First-principles data

When TiCrGaC (P63mc) is calculated with r²SCAN, the Bader partial charge averaged over Ti sites is 1.49 e, the Bader partial charge averaged over Cr sites is 1.00 e, the Bader partial charge averaged over Ga sites is -0.69 e and the Bader partial charge averaged over C sites is -1.79 e.